PtBr$_{3}$ (#148) by r²SCAN+rVV10 => shear modulus 14.1 GPa, Young's modulus 35.4 GPa, Poisson ratio 0.25, density 6.72 g/cm³, hydrostatic bulk modulus 23.6 GPa, universal anisotropy index 0.28; vs lab value: density = 6.504 g/cm³
Y$_{8}$PtIn$_{3}$ (#186) by DFT-r2SCAN => states at Fermi level with spin-orbit coupling 0.49 per eV per atom
LaV$_{2}$O$_{6}$(IO$_{3}$) (#57) by DFT-r2SCAN => energy above hull 0.0 meV/atom, cohesive energy 5.34 eV/atom, density 4.49 g/cm³, formation energy with spin-orbit coupling -2.255 eV/atom
Ca$_{5}$Mg$_{4}$ (#12) by DFT-r2SCAN (remark: metallic, and in good metals electrons carry most of the heat) => bulk over shear modulus 2.31, longitudinal sound speed 4.81 km/s, transverse sound speed 2.52 km/s, mean sound speed 2.82 km/s, Debye temperature 262 K, minimum lattice thermal conductivity 0.53 W/(m K)
TlPuSe$_{2}$ (#194) by r²SCAN+rVV10 => calculated band gap 0.27 eV
ScHf$_{3}$Cu$_{2}$ (#99) by DFT-r2SCAN => interband ε2 (0.5 eV) 50, interband ε2 (0.75 eV) 37, interband ε2 (1 eV) 38, interband ε2 (1.25 eV) 35, interband ε2 (1.5 eV) 26, interband ε2 (2 eV) 19
Ca$_{4}$AgAu$_{5}$ (#123) by DFT-r2SCAN => states at Fermi level with spin-orbit coupling 0.46 per eV per atom
La$_{5}$Pd$_{2}$Al (#140) by DFT-r2SCAN => volume 29.0 Å³ per atom